Relaxed structures from a DFT study of the reaction Co(CO)3(NO)* → Co(CO)2(NO)* + CO* on Co/Si-terminated CoSi(100) precovered with 6.8 Cl per nm²

They can include metastable forms and reference structures, such as a clean host or a free molecule. Learned potentials proposed many of the starting structures, and made any amorphous part.

A slab (Cl8Co48Si48), relaxed in rev-vdW-DF2 with the first 48 atoms held:
104
Lattice="12.4992 0 0 -3.1248 9.3744 0 0 0 27.5" pbc="T T F"
Co 0 2.219 6
Co 6.25 2.219 6
Co 3.125 5.344 6
Co 9.374 5.344 6
Co 0 8.469 6
Co 6.25 8.469 6
Si 0.983 0 6.055
Si 7.232 0 6.055
Si 4.107 3.125 6.055
Si 10.357 3.125 6.055
Si 0.983 6.25 6.055
Si 7.232 6.25 6.055
Si 4.687 0.58 6.874
Si 10.937 0.58 6.874
Co 2.468 1.562 6.929
Co 8.718 1.562 6.929
Si 1.562 3.704 6.874
Si 7.812 3.704 6.874
Co -0.657 4.687 6.929
Co 5.593 4.687 6.929
Si -1.562 6.829 6.874
Si 4.687 6.829 6.874
Co 2.468 7.812 6.929
Co 8.718 7.812 6.929
Co 4.687 2.468 8.21
Co 10.937 2.468 8.21
Co 1.562 5.593 8.21
Co 7.812 5.593 8.21
Co -1.562 8.718 8.21
Co 4.687 8.718 8.21
Si 0.58 1.562 8.264
Si 6.829 1.562 8.264
Si 3.704 4.687 8.264
Si 9.954 4.687 8.264
Si 0.58 7.812 8.264
Si 6.829 7.812 8.264
Co 5.344 0 9.138
Co 11.594 0 9.138
Si 3.125 0.983 9.084
Si 9.374 0.983 9.084
Co 2.219 3.125 9.138
Co 8.469 3.125 9.138
Si 0 4.107 9.084
Si 6.25 4.107 9.084
Co -0.906 6.25 9.138
Co 5.344 6.25 9.138
Si 3.125 7.232 9.084
Si 9.374 7.232 9.084
Co 0.021 2.244 10.416
Co 6.255 2.205 10.419
Co 9.396 5.339 10.42
Co 3.142 5.354 10.426
Co 0.035 8.48 10.423
Co 6.264 8.463 10.404
Si 0.988 0.011 10.454
Si 4.098 3.132 10.511
Si 10.363 3.133 10.478
Si 0.992 6.239 10.502
Si 7.241 6.234 10.478
Si 4.113 9.363 10.483
Si 4.71 0.577 11.315
Si 10.953 0.556 11.289
Co 8.739 1.524 11.321
Si 7.836 3.688 11.312
Co 5.616 4.647 11.309
Si -1.543 6.788 11.306
Si 4.71 6.803 11.287
Co 8.728 7.773 11.309
Co 2.468 1.554 11.379
Si 1.579 3.685 11.365
Co -0.642 4.676 11.37
Co 2.467 7.813 11.409
Co 10.938 2.479 12.55
Co -1.566 8.697 12.5
Co 4.7 2.472 12.612
Co 1.571 5.567 12.608
Co 7.884 5.637 12.592
Co 4.723 8.711 12.582
Si 6.857 1.53 12.726
Si 0.533 1.587 12.748
Si 9.977 4.647 12.826
Si 0.56 7.787 12.773
Si 6.836 7.808 12.772
Si 3.721 4.653 13.008
Si 6.383 4.074 13.448
Co 5.383 6.174 13.372
Co 8.471 9.312 13.39
Si 3.136 0.782 13.504
Si 9.505 0.892 13.527
Co 8.442 3.047 13.451
Co -0.893 6.181 13.524
Si 3.269 7.098 13.502
Si 9.478 7.179 13.523
Co 5.321 0.015 13.576
Co 2.223 3.041 13.599
Si 0.022 4.005 13.74
Cl 5.393 1.582 15.191
Cl 3.108 4.266 15.305
Cl 2.121 1.18 15.355
Cl 8.815 1.756 15.422
Cl 2.579 7.729 15.424
Cl 8.701 8.058 15.397
Cl -0.679 6.76 15.589
Cl -0.5 3.434 15.707
